DFT results

| Compound | Symmetry | Theory | Remark | Formation energy [eV/atom] |
|---|---|---|---|---|
| tantalum tungsten hafnium carbide (TaWHf2C4) | C2/m, monoclinic | r2SCAN | - | -0.8 |
| lead cadmium tin sulfide (PbCdSnS3) | P3m1, trigonal | HSE06 | - | -0.5 |
| indium sodium sulfide (InNaS) | R-3m, rhombohedral | r2SCAN | - | -0.3 |
| Ba-Ag compound BaAg2 | P6/mmm, hexagonal | r2SCAN | - | -0.3 |
| AgZnF3 | Pm-3m | LDA | - | -2.1 |
| zirconium titanium silicide (ZrTiSi) | Pnma, orthorhombic | r2SCAN | - | -0.8 |
| barium copper bromide (Ba2CuBr6) | I4/mmm, tetragonal | PBEsol | - | -1.7 |
| W-Cu compound WCu7 | Fm-3m, cubic | MACE-MPA-0 (machine-learned potential) | - | 0.3 |
| Pt-Cu compound Pt3Cu5 | Cmmm, orthorhombic | OFR2 | doubtful: it includes the strain energy of another functional's geometry | -0.1 |
| Ba-Au compound BaAu2 | P6/mmm, hexagonal | LAK | - | -0.9 |
| indium germanide (In2Ge) | Fm-3m, cubic | PBEsol | - | 0.1 |
| V2Se3SH2 | Cm, monoclinic | r2SCAN+D3(BJ) | - | -0.6 |